According to SCAN, trigonal ScGa2AlN4 (scandium gallium aluminum nitride) (P3m1) has a hole effective mass (harmonic mean over directions) of 0.610 m_e.
At the vdW-DF-cx level, LiAg4Br5 (I4/m) shows a hole effective mass (harmonic mean over directions) of 0.906 m_e.
At the GGA-PBEsol level, Rb2BeO2 (I4/mmm) shows a hole effective mass (harmonic mean over directions) of 2.109 m_e, a Voigt–Reuss–Hill shear modulus of 10.86 GPa, a VRH Young's modulus of 29.17 GPa, a C11 of 44.35 GPa and a C12 of 19.96 GPa.
At the GGA-PBEsol level, Cs2RbMg3H9 (R-3m) shows a hole effective mass (harmonic mean over directions) of 1.026 m_e, a Voigt–Reuss–Hill shear modulus of 19.96 GPa, a VRH Young's modulus of 47.49 GPa, a C11 of 51.97 GPa, a C12 of 15.04 GPa and a C13 of 5.78 GPa.
At the DFT-LDA level, Zn6Se5S (P31m) shows a hole effective mass (harmonic mean over directions) of 0.261 m_e.
According to mTASK, orthorhombic Ga2Al2N3P (Cmm2) (remark: doubtful) has a hole effective mass (harmonic mean over directions) of 0.510 m_e.
At the r2SCAN meta-GGA level, Na2Li2CaP2 (R-3m) (remark: doubtful) shows a hole effective mass (harmonic mean over directions) of 0.461 m_e.
At the r2SCAN+D3(BJ) level, monoclinic Al2IBr (C2/m) shows a hole effective mass (harmonic mean over directions) of 0.301 m_e, a Voigt–Reuss–Hill shear modulus of 7.72 GPa, a VRH Young's modulus of 19.63 GPa and a VRH Poisson's ratio of 0.271.
At the r2SCAN+D3(BJ) level, orthorhombic CsRb3Sr2Ca2As4 (Fmm2) shows a hole effective mass (harmonic mean over directions) of 0.981 m_e.
According to LAK, trigonal K3Nb2BiO9 (potassium niobium bismuth oxide) (P-3m1) (remark: doubtful) has a hole effective mass (harmonic mean over directions) of 1.453 m_e.
At the TASK level, triclinic SrPtSe6 (strontium platinum selenide) (P-1) shows a hole effective mass (harmonic mean over directions) of 0.573 m_e.
At the r2SCAN+D4 level, CaBeSi2N4 (I-4) shows a hole effective mass (harmonic mean over directions) of 3.913 m_e.
According to r2SCAN+D4, rhombohedral In5Ga2P7 (indium gallium phosphide) (R3m) has a hole effective mass (harmonic mean over directions) of 0.213 m_e.
At the r2SCAN meta-GGA level, BaAlGaB2O7 (R3) (remark: doubtful) shows a hole effective mass (harmonic mean over directions) of 5.703 m_e.
At the r2SCAN meta-GGA level, hexagonal SrGa2P2 (strontium gallium phosphide) (P6_3/mmc) shows a hole effective mass (harmonic mean over directions) of 0.154 m_e, a Voigt–Reuss–Hill shear modulus of 50.35 GPa, a VRH Young's modulus of 121.1 GPa, a C11 of 135.3 GPa and a C12 of 37.30 GPa.
According to DFT-LDA, monoclinic Sr2Sb2O5 (C2/m) (remark: doubtful: it relaxed to a cell whose proportions differ from the given one's by over 8%) has a hole effective mass (harmonic mean over directions) of 1.815 m_e, a Voigt–Reuss–Hill shear modulus of 22.46 GPa, a VRH Young's modulus of 60.91 GPa, a VRH Poisson's ratio of 0.356 and a longitudinal sound speed in the polycrystalline material of 4.235 km s⁻¹.